DFT (PBE) run on RuCo5Cu (P-6m2), +2.4% [0001]/[1-100] shear strain finished: mean nearest-neighbor separation = 2.469 angstrom, shortest Co–X distance (X in the first shell) = 2.414 angstrom, longest Co–X distance (X = first-shell neighbor) = 2.626 angstrom
DFT (PBEsol) run on W2S3Se, two-dimensional crystal, at the lattice parameters of Re2S3Se finished: mean nearest-neighbor separation = 2.399 angstrom, geometric thickness (center to center of the outermost atoms) = 3.300 angstrom, ⟨dNN⟩ (W site, 10-fold coordination) = 2.701 angstrom
DFT (PBEsol) run on TiO2(B) (C2/m), +3% biaxial strain in the (001) plane, other dimensions held finished: mean nearest-neighbor separation = 1.883 angstrom, shortest Ti–X distance (X in the first shell) = 1.779 angstrom, longest Ti–X distance (X = first-shell neighbor) = 2.161 angstrom
DFT (PBEsol) run on Sb2O3, two-dimensional crystal finished: mean nearest-neighbor separation = 1.978 angstrom, geometric thickness (center to center of the outermost atoms) = 2.563 angstrom, cell parameter a = 4.180 angstrom, lattice parameter b = 17.96 angstrom, ⟨dNN⟩ (Sb site, 3-fold coordination) = 2.052 angstrom